Calculated properties

PN4H8I (P4/nbm) / r2SCAN+rVV10 shifted to the HSE06 gap / refractive index at long wavelengths: 1.68 / electronic permittivity: 2.83 / refractive index at 589 nm: 1.71 / birefringence at long wavelengths: 0.074 / birefringence at 589 nm: 0.077 / Abbe number: 37
AgTiF6 (C2/m) / r2SCAN+rVV10 shifted to the HSE06 gap / refractive index at long wavelengths: 1.71 / electronic permittivity: 2.91 / refractive index at 589 nm: 1.77 / birefringence at long wavelengths: 0.144 / birefringence at 589 nm: 0.191 / Abbe number: 13
tetragonal MoPaK₂O₆ (I4/mmm) / r2SCAN shifted to the HSE06 gap / refractive index at long wavelengths: 2.21 / electronic permittivity: 4.90 / refractive index at 589 nm: 2.35 / birefringence at long wavelengths: 0.056 / birefringence at 589 nm: 0.256 / onset of direct absorption at 1 per μm: 1.93 eV
TaBO4 (I41/amd) / r2SCAN shifted to the HSE06 gap / refractive index at long wavelengths: 2.09 / electronic permittivity: 4.39 / refractive index at 589 nm: 2.13 / birefringence at long wavelengths: 0.061 / birefringence at 589 nm: 0.059 / Abbe number: 40
SrCaTi2O6 (Cmcm) / r2SCAN shifted to the HSE06 gap / refractive index at long wavelengths: 2.23 / electronic permittivity: 4.98 / refractive index at 589 nm: 2.32 / birefringence at long wavelengths: 0.025 / birefringence at 589 nm: 0.027 / Abbe number: 18
tetragonal GaCrV (I4mm) / r2SCAN shifted to the HSE06 gap / refractive index at long wavelengths: 4.42 / electronic permittivity: 19.5 / refractive index at 589 nm: 5.86 / birefringence at long wavelengths: 0.205 / birefringence at 589 nm: 0.733 / onset of direct absorption at 1 per μm: 1.62 eV
tetragonal HgPbF₄ (I4/mcm) / r2SCAN shifted to the HSE06 gap / refractive index at long wavelengths: 1.81 / electronic permittivity: 3.27 / refractive index at 589 nm: 1.85 / birefringence at long wavelengths: 0.021 / birefringence at 589 nm: 0.029 / Abbe number: 27
cubic TlNaFr₂I₆ (Fm3̄m) / r2SCAN+rVV10 shifted to the HSE06 gap / refractive index at long wavelengths: 2.23 / electronic permittivity: 4.97 / refractive index at 589 nm: 2.00 / onset of direct absorption at 1 per μm: 1.00 eV / calculated onset above band gap: 0.36 eV / onset of direct absorption at 10 per μm: 1.98 eV
triclinic PdNd₄O₇ (P1̄) / r2SCAN shifted to the HSE06 gap / refractive index at long wavelengths: 2.14 / electronic permittivity: 4.59 / refractive index at 589 nm: 2.23 / birefringence at long wavelengths: 0.217 / birefringence at 589 nm: 0.306 / Abbe number: 14
RbMnBr3 (P63cm) / r2SCAN+U+rVV10 shifted to the HSE06 gap / refractive index at long wavelengths: 1.82 / electronic permittivity: 3.32 / refractive index at 589 nm: 1.86 / birefringence at long wavelengths: 0.021 / birefringence at 589 nm: 0.022 / Abbe number: 30
orthorhombic Ti₃Am₂K₂O₁₀ (Fmm2) / r2SCAN shifted to the HSE06 gap / refractive index at long wavelengths: 2.13 / electronic permittivity: 4.53 / refractive index at 589 nm: 2.24 / birefringence at long wavelengths: 0.091 / birefringence at 589 nm: 0.110 / Abbe number: 7.8
monoclinic HfCoCa₂O₆ (P2₁/c) / r2SCAN+U shifted to the HSE06 gap / refractive index at long wavelengths: 2.38 / electronic permittivity: 5.64 / refractive index at 589 nm: 2.59 / birefringence at long wavelengths: 0.027 / birefringence at 589 nm: 0.039 / Abbe number: 6.4
monoclinic Zn₂CaNa₂S₄ (C2/m) / r2SCAN shifted to the HSE06 gap / refractive index at long wavelengths: 2.09 / electronic permittivity: 4.35 / refractive index at 589 nm: 2.17 / birefringence at long wavelengths: 0.065 / birefringence at 589 nm: 0.075 / Abbe number: 19
KMnFe2Br8 (P1) / r2SCAN+U+rVV10 shifted to the HSE06 gap / refractive index at long wavelengths: 1.94 / electronic permittivity: 3.78 / refractive index at 589 nm: 2.12 / birefringence at long wavelengths: 0.034 / birefringence at 589 nm: 0.134 / onset of direct absorption at 1 per μm: 1.72 eV
Na2Fe(SO4)2·4H2O (P21/c) / r2SCAN+U shifted to the HSE06 gap / refractive index at long wavelengths: 1.55 / electronic permittivity: 2.39 / refractive index at 589 nm: 1.56 / birefringence at long wavelengths: 0.013 / birefringence at 589 nm: 0.014 / Abbe number: 72 [lab value: refractive index = 1.5 (at 589 nm, middle principal value)]
GaMoSbO6 (P42nm) / r2SCAN shifted to the HSE06 gap / refractive index at long wavelengths: 2.22 / electronic permittivity: 4.95 / refractive index at 589 nm: 2.68 / birefringence at long wavelengths: 0.181 / birefringence at 589 nm: 0.313 / onset of direct absorption at 1 per μm: 2.00 eV
monoclinic AlAuTe₂ (Cc) / r2SCAN+rVV10 shifted to the HSE06 gap / refractive index at long wavelengths: 2.91 / electronic permittivity: 8.47 / refractive index at 589 nm: 3.34 / birefringence at long wavelengths: 0.243 / birefringence at 589 nm: 0.458 / onset of direct absorption at 1 per μm: 2.24 eV
KSbSe2 (P-1) / r2SCAN+rVV10 shifted to the HSE06 gap / refractive index at long wavelengths: 2.71 / electronic permittivity: 7.35 / refractive index at 589 nm: 3.24 / birefringence at long wavelengths: 0.555 / birefringence at 589 nm: 0.964 / onset of direct absorption at 1 per μm: 2.17 eV
monoclinic NdBrCl₂ (P2₁/m) / r2SCAN+rVV10 shifted to the HSE06 gap / refractive index at long wavelengths: 1.99 / electronic permittivity: 3.95 / refractive index at 589 nm: 2.03 / birefringence at long wavelengths: 0.055 / birefringence at 589 nm: 0.060 / Abbe number: 30
monoclinic AgPSe₄ (C2/c) / r2SCAN+rVV10 shifted to the HSE06 gap / refractive index at long wavelengths: 2.73 / electronic permittivity: 7.43 / refractive index at 589 nm: 3.15 / birefringence at long wavelengths: 0.397 / birefringence at 589 nm: 0.463 / onset of direct absorption at 1 per μm: 1.73 eV
double perovskite CrSr₂SbO₆ (I4/m) / r2SCAN+U shifted to the HSE06 gap / refractive index at long wavelengths: 1.97 / electronic permittivity: 3.87 / refractive index at 589 nm: 2.01 / birefringence at long wavelengths: 0.001 / birefringence at 589 nm: 0.001 / Abbe number: 35
triclinic C₂₁H₁₆O (P1̄) / r2SCAN+rVV10 shifted to the HSE06 gap / refractive index at long wavelengths: 1.88 / electronic permittivity: 3.55 / refractive index at 589 nm: 1.98 / birefringence at long wavelengths: 0.444 / birefringence at 589 nm: 0.572 / Abbe number: 11
orthorhombic Al₂Pb₂Si₂O₉ (Pbcn) / r2SCAN shifted to the HSE06 gap / refractive index at long wavelengths: 1.93 / electronic permittivity: 3.71 / refractive index at 589 nm: 1.97 / birefringence at long wavelengths: 0.003 / birefringence at 589 nm: 0.006 / Abbe number: 33
rhombohedral NbHTe₂ (R3m) / r2SCAN+rVV10 shifted to the HSE06 gap / refractive index at long wavelengths: 3.61 / electronic permittivity: 13.0 / refractive index at 589 nm: 4.76 / birefringence at long wavelengths: 0.359 / birefringence at 589 nm: 1.044 / onset of direct absorption at 1 per μm: 2.06 eV